First-principles data

Within r2SCAN+SOC, ZnTlNaS2 in C2/m, No. 12 is found to have a harmonic mean of the directional hole effective masses of 0.515 m₀. GaTeS in Cmcm (at 4.5 GPa) was studied in PBEsol, where its average volume per atom equals 21.1 Å3/atom. Within rSCAN, Al7Ni in Fm-3m, No. 225 (on the lattice of TiAl7) is found to have a maximum site-projected spin moment of 0.000 μB. Within r2SCAN, ordered Mg0.6Zn0.2Cd0.2 in Imm2, No. 44 (at 1.5 GPa) is found to have a unit-cell edge length a of 4.573 Å, a unit cell dimension b of 7.854 Å, a unit cell dimension c of 5.621 Å, a density of 4.124 g/cm3, an average nearest-neighbor distance ⟨dNN⟩ of 2.710 Å and a minimum first-shell coordination distance d_min of Mg of 2.681 Å. Within HSE06, AgGeSb in F-43m, No. 216 (on the lattice of AgSnSb) is found to have an electronic density of states near the Fermi level (within about 0.2 eV) of 0.173 states/eV per atom and an average vF of 5.658 10⁵ m/s. Within PET-OMat-S (machine-learned potential), VAlC2 in P3m1 is found to have a bulk elastic modulus of 155 GPa. Mg7S5SeTe in R3m, No. 160 was studied in HSE06, where its theoretical minimum direct energy gap equals 1.743 eV and its harmonic mean of the directional hole effective masses equals 0.332 m₀. K2NaInI4 in P2/m was studied in PET-OMAD-S (machine-learned potential), where its bulk elastic modulus equals 15 GPa. ordered HfTe1.5Se0.5 in Cm, No. 8 was studied in MS1 (remark: doubtful: it includes the strain energy of another functional's geometry), where its E_f equals -0.95 eV atom⁻¹. Within AM05+SOC, Hf2MgC in P6_3/mmc, No. 194 (remark: doubtful: it includes the strain energy of another functional's geometry) is found to have an E_f of -0.50 eV atom⁻¹. Within PET-OMat-S (machine-learned potential), ordered Zr2In0.5Al0.5 in P-6m2, No. 187 (remark: without LO-TO splitting) is found to have a highest optical phonon frequency at Γ of 265 cm^-1. Within SevenNet-l3i5 (machine-learned potential), Sc4La in I4/mmm, No. 139 (+2.4% uniaxial strain along [001]) is found to have a lowest zone-centre optic mode frequency (negative when imaginary) of 58.23 cm^-1. Within HSE06, Zn2RhBa in R-3m, No. 166 is found to have an E_f of -0.39 eV atom⁻¹. Within r2SCAN+D3(BJ), selenium monosulfide in P1, No. 1 (+1.5% biaxial strain in the (010) plane) (remark: doubtful: it relaxed to a cell whose proportions differ from the given one's by over 8%) is found to have a theoretical band gap Eg of 1.45 eV. Within r2SCAN, AlGa2BSb4 in P-42m, No. 111 is found to have an E_f of 0.00 eV atom⁻¹. Within HSE06, Ge3Si11 in R3m, No. 160 is found to have an E_f of 0.01 eV atom⁻¹.